First-principles data

Formula, Case, Functional, Remark, "Si 2p3/2 core-level binding energy (CLBE, from the surface's pre-adsorption vacuum level, aligned to one measured peak) [eV]", ΔEB(Si 2p3/2) relative to the substrate line [eV]
"Si(100)-(2×1), with one F on each dimer atom", "surface Si atom (bonded to F and 2 Si, and to O of the adsorbate; 1.4 Å below the adsorbate-free surface's top heavy atom; one of 3 alike) beside reacted RuO4 (split into O2Ru (on Si) and 2 × O (on Si)), coverage 0.85 per nm²", HSE06 ΔSCF on r2SCAN+rVV10 geometries, "its lab check passed, but had no case like this; other products may be lower", 107.62, 1.90